When AlEt3 adsorbed on bare α-quartz SiO2(0001), closed by siloxane bridges (intact molecule, surface coverage 0.70 nm^-2) is calculated with r2SCAN+rVV10, the adsorption-induced deformation energy of the surface is 0.03 eV, the adsorbate contribution to the deformation energy is 0.07 eV, the interaction energy (E<sub>int</sub>) of the distorted fragments, adsorbate and surface is -0.78 eV and the adsorption energy contribution from nonlocal vdW correlation is -0.45 eV.

When CH<sub>2</sub> on clean W(110) (intact molecule, surface coverage 0.88 nm^-2) is calculated with r2SCAN+rVV10, the adsorption-induced deformation energy of the surface is 0.09 eV, the adsorbate contribution to the deformation energy is 0.60 eV, the interaction energy (E<sub>int</sub>) of the distorted fragments, adsorbate and surface is -5.71 eV, the adsorption energy contribution from nonlocal vdW correlation is -0.18 eV, the adsorption ΔZPE is 0.13 eV and the highest harmonic wavenumber of the adsorbate is 3072 cm⁻¹.

When Si<sub>2</sub>Cl<sub>6</sub> adsorbed on clean Si(100)-(2×2), primitive cell, buckled dimers (intact molecule, surface coverage 0.85 nm^-2) is calculated with r2SCAN+rVV10 (remark: at best metastable, as a reacted form is lower in r2SCAN+rVV10), the adsorption-induced deformation energy of the surface is 0.36 eV, the adsorbate contribution to the deformation energy is 2.96 eV, the interaction energy (E<sub>int</sub>) of the distorted fragments, adsorbate and surface is -4.45 eV and the adsorption energy contribution from nonlocal vdW correlation is -0.54 eV.

We ran r2SCAN+rVV10 on AlMe2Cl adsorbed on Si0.5Ge0.5(100)-(2×1), with one Cl on each dimer atom (intact molecule, surface coverage 0.82 nm^-2) (remark: one random arrangement of the alloy; at best metastable, as a reacted form is lower in r2SCAN+rVV10) and found that its adsorption-induced deformation energy of the surface is 0.39 eV, its adsorbate contribution to the deformation energy is 0.18 eV, its interaction energy (E<sub>int</sub>) of the distorted fragments, adsorbate and surface is -1.08 eV and its adsorption energy contribution from nonlocal vdW correlation is -0.37 eV.